Computed values

According to transition-state theory on HSE06-D3(BJ)//r2SCAN+rVV10, the reaction Hf(NMe2)4 → HfC8H24N4(H)* (in which the surface's O-H bond parts, with what it took from the surface in brackets; Hf(NMe2)4 = tetrakis(dimethylamido)hafnium) at a full inhibitor layer of 1,2-ethanedithiol (bound by ethanedithiol + OH* → C2H5S2* + H2O; 3.3 per nm²), less one molecule per cell, on amorphous HfO2 surface bearing 6.7 OH groups per nm² (A = 1.19 nm², P = 10 Pa) (remark: not checked against measurements; from a constrained structure, not a true saddle; one patch of a glass that a learned potential made; the product can fall back, so it assumes a further step that takes 1 s; with estimated vibrations) has a log10 of net reaction events per site per second at 150 °C, disregarding competing reactions of -0.8, a log10 of net reaction events per site per second at 250 °C, disregarding competing reactions of -4.7 and a log10 of net reaction events per site per second at 350 °C, disregarding competing reactions of -7.3.
At the transition-state theory on optB88-vdW//r2SCAN+rVV10 level, the reaction MoO2Cl2 → MoO2Cl* + Cl* at a full inhibitor layer of p-toluidine (bound by toluidine → C7H8N* + ½ H2; 5.6 per nm²) on clean (100)-oriented TiN surface (A = 1.78 nm², P = 10 Pa) (remark: not checked against measurements; from a constrained structure, not a true saddle; the final products' energy is unknown; the inhibitors move aside, over an unknown barrier; with estimated vibrations) shows a log10 of net reaction events per site per second at 250 °C, disregarding competing reactions of -37.4, a log10 of net reaction events per site per second at 400 °C, disregarding competing reactions of -29.5 and a log10 of net reaction events per site per second at 550 °C, disregarding competing reactions of -24.5.
According to transition-state theory on ωB97M-V//r2SCAN+rVV10, the reaction C4H7O2* + H2 → nPrCOOH + H* at a full inhibitor layer of butanoic acid (bound by nPrCOOH + OH* → C4H7O2* + H2O; 0.7 per nm²) on methylated amorphous SiO2 with 2.8 Si-CH3/nm² and 1.4 OH/nm² (model of SiOCH) (A = 1.45 nm², P = 10 Pa) (remark: r2SCAN+rVV10 missed its lab check on layers' densities and losses; one patch of a glass that a learned potential made; the slab may have a lower form) has a log10 of net reaction events per site per second at 150 °C, disregarding competing reactions of -17.5, a log10 of net reaction events per site per second at 250 °C, disregarding competing reactions of -13.8, a log10 of net reaction events per site per second at 350 °C, disregarding competing reactions of -11.2 and a log10 of net reaction events per site per second at 450 °C, disregarding competing reactions of -9.3.
According to transition-state theory on r2SCAN+rVV10, the reaction [C4H9O3P]H* + MoCl5 → [C4H9O3P]MoCl4* + HCl at a full inhibitor layer of butylphosphonic acid (bound by BuPO3H2 → PC4H10O3* + ½ H2; 5.4 per nm²), less one molecule per cell, on bare Co(0001) (1.47 nm² cell, gas at 10 Pa) (remark: not checked against measurements; an upper limit; assumes that the by-product leaves freely; each molecule is taken to wait as the bound ion; from a constrained structure, not a true saddle; its electronic state is in doubt; the adsorbed precursor is ionized, so this holds only at about one per cell; the final products' energy is unknown; the top may be a constrained point on the way into the layer; with estimated vibrations) has a log10 of net reaction events per site per second at 250 °C, disregarding competing reactions of 2.2, a log10 of net reaction events per site per second at 400 °C, disregarding competing reactions of 1.9 and a log10 of net reaction events per site per second at 550 °C, disregarding competing reactions of 1.5.
According to transition-state theory on optB88-vdW//r2SCAN+rVV10, the reaction [C4H9S]* + MoOCl4 → Cl* + [C4H9S]MoOCl3* at a full inhibitor layer of butanethiol (bound by BuSH → C4H9S* + ½ H2; 6.1 per nm²) on pristine W(110) (A = 1.48 nm², P = 10 Pa) (remark: not checked against measurements; each molecule is taken to wait as the bound ion; from a constrained structure, not a true saddle; the adsorbed precursor is ionized, so this holds only at about one per cell; the product can fall back, so it assumes a further step that takes 1 s; the top may be a constrained point on the way into the layer; with estimated vibrations) has a log10 of net reaction events per site per second at 250 °C, disregarding competing reactions of -18.2, a log10 of net reaction events per site per second at 400 °C, disregarding competing reactions of -14.3 and a log10 of net reaction events per site per second at 550 °C, disregarding competing reactions of -14.1.
According to transition-state theory on optB88-vdW//r2SCAN+rVV10, the reaction CoCp(CO)2 → C7H4CoO2* + H* (by C-H scission; CoCp(CO)2 = dicarbonyl(cyclopentadienyl)cobalt) at a full inhibitor layer of acetic acid (bound by AcOH → C2H3O2* + ½ H2; 7.6 per nm²) on bare Ru(0001) (1.57 nm² cell, gas at 10 Pa) (remark: not checked against measurements; a structure isn't fully relaxed; a surface atom is drawn up, over an unknown barrier; from a constrained structure, not a true saddle; the final products' energy is unknown; the inhibitors move aside, over an unknown barrier; with estimated vibrations) has a log10 of net reaction events per site per second at 150 °C, disregarding competing reactions of -67.2, a log10 of net reaction events per site per second at 250 °C, disregarding competing reactions of -54.7 and a log10 of net reaction events per site per second at 350 °C, disregarding competing reactions of -46.1.
According to transition-state theory on optB88-vdW//r2SCAN+rVV10, the reaction Ru(tmm)(CO)3 → Ru(tmm)(CO)2* + CO (Ru(tmm)(CO)3 = tricarbonyl(trimethylenemethane)ruthenium) at a full inhibitor layer of (dimethylamino)trimethylsilane (bound by SiMe3(NMe2) + H* → SiC3H9* + C2H7N; 2.3 per nm²) on hydroxylated rutile SnO2(110) surface, terminal OH density 4.7 nm⁻² and bridging OH density 4.7 nm⁻² (A = 1.29 nm², P = 10 Pa) (remark: not checked against measurements; from a constrained structure, not a true saddle; sensitive to the slab's thickness; the final products' energy is unknown; with estimated vibrations) has a log10 of net reaction events per site per second at 150 °C, disregarding competing reactions of -45.1, a log10 of net reaction events per site per second at 250 °C, disregarding competing reactions of -36.4 and a log10 of net reaction events per site per second at 350 °C, disregarding competing reactions of -30.5.
At the transition-state theory on r2SCAN+rVV10 level, the reaction MoCl5 → MoCl4* + Cl* at a full inhibitor layer of (dimethylamino)trimethylsilane (bound by SiMe3(NMe2) → SiC5H14N* + ½ H2; 1.9 per nm²) on pristine Cu(110) (A = 1.08 nm², P = 10 Pa) (remark: not checked against measurements; an unconfirmed saddle; the inhibitors move aside, over an unknown barrier; the product can fall back, so it assumes a further step that takes 1 s; with estimated vibrations) shows a log10 of net reaction events per site per second at 250 °C, disregarding competing reactions of 2.7, a log10 of net reaction events per site per second at 400 °C, disregarding competing reactions of 2.3 and a log10 of net reaction events per site per second at 550 °C, disregarding competing reactions of 2.0.